B₂CoIrSr (space group I-4m2) by r2SCAN meta-GGA => DOS at the Fermi level (SOC included) 0.17 per eV per atom
Au₂Br₆Pu (space group C2/c) by r2SCAN+rVV10 => DOS at the Fermi level (SOC included) 0.59 per eV per atom
IrSc₂Si (space group Amm2) by r2SCAN meta-GGA => DOS at the Fermi level (SOC included) 0.62 per eV per atom, cohesion energy calculated with SO coupling 5.68 eV/atom
EuIr2GeSi (space group I4mm) by r2SCAN meta-GGA => DOS at the Fermi level (SOC included) 0.59 per eV per atom
NNb₃Pt (space group Cmcm) by r2SCAN meta-GGA => DOS at the Fermi level (SOC included) 0.69 per eV per atom, cohesion energy calculated with SO coupling 6.64 eV/atom
Hg₅Ra (space group P6/mmm) by r2SCAN meta-GGA => DOS at the Fermi level (SOC included) 0.38 per eV per atom
FePd₉Sb₂ (space group P4/mmm) by r2SCAN meta-GGA => DOS at the Fermi level (SOC included) 0.43 per eV per atom
MgRhPtSn (space group I-4m2) by r2SCAN meta-GGA => DOS at the Fermi level (SOC included) 0.27 per eV per atom
Y5Sn3P (space group P63/mcm) by r2SCAN meta-GGA => DOS at the Fermi level (SOC included) 0.19 per eV per atom
Ir₂NiSe₅ (space group Cmcm) by r2SCAN+rVV10 => DOS at the Fermi level (SOC included) 0.60 per eV per atom
NP-LaPtSn by r2SCAN meta-GGA => DOS at the Fermi level (SOC included) 0.67 per eV per atom
Sr2Pt2Ag (space group Immm) by r2SCAN meta-GGA => DOS at the Fermi level (SOC included) 0.32 per eV per atom
AuGaNbTi (space group Pmmm) by r2SCAN meta-GGA => DOS at the Fermi level (SOC included) 0.56 per eV per atom
U2PtCu3Si4 (space group P-4m2) by r2SCAN meta-GGA => DOS at the Fermi level (SOC included) 0.45 per eV per atom
Au₄BaSn (space group C2/m) by r2SCAN meta-GGA => DOS at the Fermi level (SOC included) 0.39 per eV per atom
SrIr3Si2 (space group Imma) by r2SCAN meta-GGA => DOS at the Fermi level (SOC included) 0.32 per eV per atom
Sc2HfNi4Si4 (space group Immm) by r2SCAN meta-GGA => DOS at the Fermi level (SOC included) 0.58 per eV per atom, cohesion energy calculated with SO coupling 5.48 eV/atom
BaMg₂Pb₂ (space group P4/nmm) by r2SCAN meta-GGA => DOS at the Fermi level (SOC included) 0.27 per eV per atom
InIr₅Si₂Y₂ (space group P4/mbm) by r2SCAN meta-GGA => DOS at the Fermi level (SOC included) 0.29 per eV per atom
Hf₂Se₃ (space group Cc) by r2SCAN meta-GGA => DOS at the Fermi level (SOC included) 0.44 per eV per atom
Tl2CdIn3F12 (space group R-3m) by r2SCAN meta-GGA => DOS at the Fermi level (SOC included) 0.27 per eV per atom
Ce₄N₂STe₂ (space group C2/m) by r2SCAN meta-GGA => DOS at the Fermi level (SOC included) 0.79 per eV per atom
AsLa₈Sn₅ (space group I-4) by r2SCAN meta-GGA => DOS at the Fermi level (SOC included) 0.84 per eV per atom
La₂Pd₂Pt₅Sb (space group P4/mbm) by r2SCAN meta-GGA => DOS at the Fermi level (SOC included) 0.31 per eV per atom